First-principles data

With r²SCAN+rVV10, we obtain for a free-standing (110) film of 6 cation layers cut from tetragonal (P42/nmc) HfO2 (indexed on a 3.6 × 3.6 × 5.2 Å cell, with 1 × (3 O replaced by 2 N) on each face per 26 Å² cell) (remark: the same calculation in HSE06 missed its lab check; it may have no barrier to the lower form; only metastable; the k-mesh can miss a band edge) an ionisation energy from the bulk band edge (mean of both faces) of 8.50 eV.
Calculations on a c-ZrO2 (110) slab in vacuum (Fm-3m, 5 cation layers) (bare slab, symmetry preserved) with r²SCAN+rVV10 (remark: the same calculation in HSE06 missed its lab check; keeps its phase only while its symmetry is held; the k-mesh can miss a band edge) yield an ionisation energy from the bulk band edge (mean of both faces) of 5.62 eV.
With one-shot HSE06 on r²SCAN+rVV10 orbitals and geometries, we obtain for a free-standing (110) film of 12 cation layers cut from monoclinic (P21/c) Hf0.5Zr0.5O2 (Hf and Zr in alternate planes, bare) (remark: not checked against measurements; the k-mesh can miss a band edge) an ionisation potential referenced to the higher of the two faces' vacuum levels of 6.72 eV, an ionisation potential referenced to the lower of the two faces' vacuum levels of 6.61 eV, an electron affinity of the surface with the higher vacuum level of 1.55 eV, an electron affinity (EA) on the lower-vacuum-level side of 1.44 eV and a theoretical E_gap (counting any surface states) of 5.2 eV.